Task: estimate the r²SCAN+rVV10 result for CrMoS2Se2 in P-6m2 (T = 300 K).
Answer: frequency ω at which the normalized cumulative κ_L of 100 nm grains reaches 50% 101 cm^-1 and frequency ω at which the normalized cumulative κ_L of 100 nm grains reaches 90% 169 cm^-1

Task: estimate the r2SCAN meta-GGA result for Ag2AlGaO4 in I-4 (T = 300 K).
Answer: frequency ω at which the normalized cumulative κ_L of 100 nm grains reaches 50% 63 cm^-1 and frequency ω at which the normalized cumulative κ_L of 100 nm grains reaches 90% 272 cm^-1

Task: estimate the r²SCAN+U result for VOF in P21 (at 300 K).
Answer: frequency ω at which the normalized cumulative κ_L of 100 nm grains reaches 50% 121 cm^-1 and frequency ω at which the normalized cumulative κ_L of 100 nm grains reaches 90% 241 cm^-1

Task: estimate the r2SCAN meta-GGA result for alpha-Si3Ta5 in I4/mcm (T = 600 K).
Answer: frequency ω at which the normalized cumulative κ_L of 100 nm grains reaches 50% 79 cm^-1 and frequency ω at which the normalized cumulative κ_L of 100 nm grains reaches 90% 184 cm^-1

Task: estimate the r²SCAN+U+rVV10 result for CoMoO6Te in P21212 (T = 300 K).
Answer: frequency ω at which the normalized cumulative κ_L of 100 nm grains reaches 50% 64 cm^-1 and frequency ω at which the normalized cumulative κ_L of 100 nm grains reaches 90% 277 cm^-1

Task: estimate the r²SCAN+rVV10 result for Ga2Se2Te in I41md (T = 300 K).
Answer: frequency ω at which the normalized cumulative κ_L of 100 nm grains reaches 50% 38 cm^-1 and frequency ω at which the normalized cumulative κ_L of 100 nm grains reaches 90% 133 cm^-1

Q: What does r²SCAN+U give for MgNiSiO4 in Pnma (at 600 K)?
A: The frequency ω at which the normalized cumulative κ_L of 100 nm grains reaches 50% is 114 cm^-1 and the frequency ω at which the normalized cumulative κ_L of 100 nm grains reaches 90% is 299 cm^-1.

Task: estimate the r2SCAN meta-GGA result for Ir2S4Zn in Fd-3m (T = 300 K).
Answer: frequency ω at which the normalized cumulative κ_L of 100 nm grains reaches 50% 75 cm^-1 and frequency ω at which the normalized cumulative κ_L of 100 nm grains reaches 90% 152 cm^-1

Task: estimate the r2SCAN meta-GGA result for CuInS4Si in I-4 (T = 600 K).
Answer: frequency ω at which the normalized cumulative κ_L of 100 nm grains reaches 50% 47 cm^-1 and frequency ω at which the normalized cumulative κ_L of 100 nm grains reaches 90% 68 cm^-1

Q: What does r²SCAN+U give for MgNiO4Sn in Imma (T = 600 K)?
A: The frequency ω at which the normalized cumulative κ_L of 100 nm grains reaches 50% is 92 cm^-1 and the frequency ω at which the normalized cumulative κ_L of 100 nm grains reaches 90% is 259 cm^-1.

Q: What does r2SCAN meta-GGA give for Au2O16S4Y in C2/m (T = 300 K)?
A: The frequency ω at which the normalized cumulative κ_L of 100 nm grains reaches 50% is 53 cm^-1 and the frequency ω at which the normalized cumulative κ_L of 100 nm grains reaches 90% is 303 cm^-1.

Task: estimate the r2SCAN meta-GGA result for Lu2O4Sr in Fd-3m (T = 300 K).
Answer: frequency ω at which the normalized cumulative κ_L of 100 nm grains reaches 50% 62 cm^-1 and frequency ω at which the normalized cumulative κ_L of 100 nm grains reaches 90% 174 cm^-1

Q: What does r²SCAN+U give for IrNiO6Sb in P42nm (T = 300 K)?
A: The frequency ω at which the normalized cumulative κ_L of 100 nm grains reaches 50% is 105 cm^-1 and the frequency ω at which the normalized cumulative κ_L of 100 nm grains reaches 90% is 220 cm^-1.

Q: What does r2SCAN meta-GGA give for InPd2SbTi2 in I-42d (T = 600 K)?
A: The frequency ω at which the normalized cumulative κ_L of 100 nm grains reaches 50% is 63 cm^-1 and the frequency ω at which the normalized cumulative κ_L of 100 nm grains reaches 90% is 116 cm^-1.

Q: What does r2SCAN meta-GGA give for Ca2N3W in P-1 (T = 300 K)?
A: The frequency ω at which the normalized cumulative κ_L of 100 nm grains reaches 50% is 67 cm^-1 and the frequency ω at which the normalized cumulative κ_L of 100 nm grains reaches 90% is 257 cm^-1.

Q: What does r2SCAN meta-GGA give for AlBS4Zn in I-4 (T = 300 K)?
A: The frequency ω at which the normalized cumulative κ_L of 100 nm grains reaches 50% is 74 cm^-1 and the frequency ω at which the normalized cumulative κ_L of 100 nm grains reaches 90% is 152 cm^-1.